Simulation summary

When a (V_O + 2H) defect near the interface of Al2SiO5 with the GaN(0001) substrate (interface 1 between GaN (Ga face, (0001)) and amorphous Al2SiO5, 0.8 Å into the Al2SiO5) is calculated with DFT-r2SCAN (remark: one site in one model; this method missed its lab check), the relaxed Ga-H bond length, charge +2 is 1.559 angstrom, the harmonic ν(Ga-H) at charge state +2 is 1949 1/cm, the anharmonic Ga–H stretching frequency, charge state +2 is 1899 1/cm, the Ga-D stretch frequency in the harmonic approximation, charge state +2 is 1388 1/cm and the Ga-D stretch frequency including anharmonicity, defect charge +2 is 1363 1/cm.